First-principles data

formula  symmetry  method  result
ordered W0.5Mo0.5O3  P4212  DFT (LDA)  lowest optical phonon at the zone centre (negative if imaginary) -237.1 cm⁻¹
SnPbCO  P3m1  rev-vdW-DF2  formation energy 0.0 eV/atom